Calculated properties

crystal & space group & system & theory & remark & result \\
\hline
orthorhombic KLiO$_4$Se & #44 & - & r²SCAN & - & electron effective mass 0.63 m₀ \\
tetragonal Cu$_3$Y$_4$Zn & #123 & - & r²SCAN & - & lattice constant a 3.488 Å; lattice parameter c 13.95 Å; theoretical density 5.985 g/cm³; nearest-neighbor distance averaged over all atoms 3.007 Å; mean nearest-neighbour (NN) distance of copper for a coordination number of 8 3.006 Å \\
Ag2HgGeTeS3 & P1 & - & DFT-LDA & doubtful: it includes the strain energy of another functional's geometry & E$_{form}$ -0.19 eV atom⁻¹ \\
HgZnSe2 & Pna21 & (100) surface, 14.3 Å film & GGA-PBEsol & - & E$_{surf}$ 0.25 J m⁻² \\
cubic CoGaRuZr & #216 & - & r²SCAN & - & lattice constant a 6.143 Å; theoretical density 9.198 g/cm³; nearest-neighbor distance averaged over all atoms 2.660 Å; minimum atomic pair distance r$_{min}$ 2.660 Å \\
AgCaGe$_2$ & - & (010) thin film, thickness ≈ 8 Å, indices referred to the ordered cell, Au substituted for the outermost Ag & HSE & - & work function Φ 4.11 eV \\
La3CoAl3Si2 & - & (10-10) film, about 12 Å thick (on the ordered crystal's own axes) & GGA-PBEsol & - & work function Φ 2.79 eV \\
(100) tetragonal CsNa$_2$S$_4$Ta surface & #121 & t$_{film}$ = 3.6 Å & GGA-PBEsol & - & conduction band minimum below the vacuum level 3.17 eV \\
HfZrAsP & P63mc & Sb substituting for P, 1 in 8 & GGA-PBEsol & - & ΔE$_{sub}$ 2.70 eV \\
tetragonal AuPd$_2$Pt$_9$ & #123 & Pd$_\text{Pt}$ (q = 0) (site 2 of 4), 24-atom host supercell, chemical potentials taken from the elemental phases & rSCAN & doubtful: it includes the strain energy of another functional's geometry & formation enthalpy -0.06 eV \\
trigonal AgIn$_5$Ni$_2$Pd$_2$ & #156 & - & GGA-PBEsol & - & bulk modulus K 112 GPa \\
CaLaPTe & R3m & - & GGA-PBEsol & - & bulk modulus K 55 GPa \\
cubic CrH$_6$K$_3$ & #225 & - & r2SCAN+rVV10 & - & largest on-site spin moment 2.995 μ_B \\
tetragonal As$_2$Pd$_7$Te$_2$Zn & #139 & Al$_\text{As}$, 1 of 4 replaced & HSE & - & density of electronic states g(E) within roughly 0.4 eV on either side of the Fermi level 0.354 states/eV per atom \\
cubic CdGeMg & #216 & - & r²SCAN & - & calculated band gap 0.00 eV \\
orthorhombic AlAsIn$_2$Sb$_2$ & #22 & - & r²SCAN & - & density of electronic states g(E) within roughly 0.4 eV on either side of the Fermi level 0.381 states/eV per atom \\